Simulation summary

With DFT-PBEsol, we obtain for Sn at the Σ7 (321)[-111] symmetric tilt grain boundary in fcc Rh (one solute atom per 0.81 nm²) (remark: the same calculation in r2SCAN missed its lab check) a solute segregation energy to the lowest-energy site from a substitutional site in bulk Rh (negative if bound) of -0.36 eV.
With DFT (r2SCAN), we obtain for Cr segregant at the Ti-terminated Rh(111)/TiN(111) coincidence interface (substitution at the most compressed Rh site, coverage one solute per 1.00 nm², 16 and 13 surface cells matched, relative rotation 13.9°, TiN strained -0.4% and -0.4%) (remark: not checked against measurements; an idealized interface, with no sites tried inside the TiN) a solute segregation energy, referenced to a substitutional site in bulk Rh (negative values favour segregation) of 0.16 eV.